DFT results

According to r²SCAN, Fe2IrSi [Immm] has a magnetization M of 1.4 Bohr magnetons per atom. According to r2SCAN+rVV10, cubic In4Sb3As [P-43m] has an elastic modulus c11 of 69.2 GPa, an elastic modulus c12 of 38.4 GPa and an elastic modulus c44 of 30.8 GPa. At the r2SCAN+U level, KCuFe(PO4)2 [P21/c] shows an AFM–PM transition temperature TN of 33 K, a mean-field critical temperature of 70 K, a ΘCW of -89 K, an energy width of the spin-wave spectrum of 28 meV, a highest magnon speed of 4.0 km/s and a lowest magnon velocity of 1.3 km/s. At the r²SCAN level, hexagonal TiHfSbAs [P63mc] shows a real part of the dielectric function at 633 nm of 4.8 and a dielectric loss factor ε″ at 633 nm wavelength of 17. At the HSE06 level, tetragonal BeZnS2 [P-4m2] shows a calculated E_gap of 4.1 eV. According to r²SCAN, tetragonal AuRh5Mg2B2 [P4/mbm] has a formation energy of -0.5 eV/atom. At the r2SCAN+rVV10 level, monoclinic La6Sb3TeSe2 [C2/m] shows a bulk elastic modulus of 63 GPa. According to r²SCAN, the 99Ru Mössbauer spectrum of Sc4Ru5Al [P4/mmm] has a site-averaged isomer shift δIS (rel. to Ru metal) of -0.18 mm/s. At the r2SCAN+rVV10 level, C10H15AuClOP [P-1] shows an electric field gradient Vzz at Cl of 12.5 ×10²¹ V/m², a ηQ(Cl) of 0.45, an abs(CQ) for Cl of 24.6 MHz and a max. NQR freq. (Cl) of 12.7 MHz. According to r²SCAN, monoclinic IrMgCa4 [C2/c] has an average Bader volume of Ca of 19.9 Å³, an average Bader volume of Mg of 66.2 Å³ and an average Bader volume of Ir of 42.0 Å³. At the r2SCAN+rVV10 level, Cs3In2I5Br2 [I4/mmm] shows a ħω_p (intraband, unscreened) of 2.40 eV, a smallest eigenvalue of the unscreened plasma frequency tensor of 0.18 eV, a lowest plasmon frequency of 1.43 eV, a threshold photon energy ħω_ib for interband absorption of 2.35 eV, an above-plasmon transparency window width of 0.93 eV and an opaque-surface solar absorptance α_sol of 73 %. According to r²SCAN, rhombohedral Pd12SrB6 [R-3m] has a partial DOS of Sr 4d states at EF per eV and Sr atom of 0.16, a partial DOS of Pd 4d states at EF per eV and Pd atom of 0.25 and a partial DOS of B 2p states at EF per eV and B atom of 0.37.